## diamond cubic Si (space group Fd-3m), Bi on Si's site next to interstitial Si, net spin 1 μB at charge 0 and 0 μB at charge -1
r2SCAN results
remark: it has rearranged away from the named sites; such energies were too low in their lab check
E_em for electron capture at q = 0 (vertical, if radiative): 0.09 eV
vertical electron photoionization energy of the defect in charge state -1: 0.15 eV
vertical photoluminescence energy for hole capture at charge -1: 0.63 eV
E_opt (vertical), hole photoionization to the valence band from charge 0: 0.69 eV

## 4H-SiC, P–C complex (P_C–C_i), on the hexagonal site of C, net spin 0 μB at charge +1 and 1 μB at charge 0
r2SCAN results
remark: may be a broken-symmetry spin state; it has rearranged away from the named sites; such energies were too low in their lab check
E_em for electron capture at q = +1 (vertical, if radiative): 0.30 eV
vertical electron photoionization energy of the defect in charge state 0: 2.01 eV
vertical photoluminescence energy for hole capture at charge 0: 0.60 eV
E_opt (vertical), hole photoionization to the valence band from charge +1: 2.31 eV

## α-quartz SiO2 (space group P3221), C–Ge complex (C_Si–Ge_Si), net spin 1 μB at charge +1 and 0 μB at charge 0
r2SCAN results
remark: such energies were too low in their lab check
E_em for electron capture at q = +1 (vertical, if radiative): 3.86 eV
E_opt (vertical), hole photoionization to the valence band from charge +1: 2.75 eV

## beta-Ga2O3 (space group C2/m), Mg on Ga's site next to a vacancy of Ga, on the Ga site with 4 O neighbours at a mean 1.84 Å and the Ga site with 6 O neighbours at a mean 2.00 Å, net spin 2 μB at charge -2 and 1 μB at charge -3, in a metastable form at charge -2
DD-r2SCAN results
remark: the pair isn't bound at some charges; an unsure charge correction; the host also self-traps holes; its two charges lie on unlike sites; such values missed their lab check
vertical photoluminescence energy for hole capture at charge -3: 1.27 eV
E_opt (vertical), hole photoionization to the valence band from charge -2: 4.19 eV

## alpha-Al2O3, C–vacancy complex (C_Al–V_O), net spin 0 μB at charge +3 and 1 μB at charge +2, in a metastable form at charge +3
DD-r2SCAN results
remark: one charge is never the lowest (negative U); such values missed their lab check
E_em for electron capture at q = +3 (vertical, if radiative): 3.35 eV
vertical electron photoionization energy of the defect in charge state +2: 8.46 eV
vertical photoluminescence energy for hole capture at charge +2: 1.69 eV
E_opt (vertical), hole photoionization to the valence band from charge +3: 6.80 eV

## monoclinic HfO2, H–O complex (H_i–O_i), net spin 1 μB at charge 0 and 0 μB at charge -1
HSE06 results
remark: one charge is never the lowest (negative U); such energies were too low in their lab check
E_em for electron capture at q = 0 (vertical, if radiative): 2.35 eV
vertical electron photoionization energy of the defect in charge state -1: 5.53 eV

## cubic diamond (C), O-vacancy complex (O_C–V_C), net spin 0 μB at charge +2 and 1 μB at charge +1
HISS results
remark: may be a broken-symmetry spin state; such values missed their lab check
E_em for electron capture at q = +2 (vertical, if radiative): 5.72 eV
vertical electron photoionization energy of the defect in charge state +1: 5.99 eV
E_opt (vertical), hole photoionization to the valence band from charge +2: 0.30 eV